compound & symmetry & system & method & result \\
\hline
tetragonal K$_{2}$CsOCl & P4/mbm & - & HSE06 & mass density 2.863 g/cm3; average distance from each atom to its closest neighbor 2.862 Å; cell parameter a 7.225 Å; c-axis lattice parameter 5.835 Å; average distance from Cs to its 2 nearest neighbors 2.917 Å \\
NbMoSeTe3 & P3m1 & Sb substituting for Nb, 1 in 4 & PBEsol & DOS within ~0.4 eV of E$_{F}$ 0.373 states/eV per atom; total spin magnetic moment of the cell 0.000 μ_B; highest spin moment of any atom 0.000 μ_B \\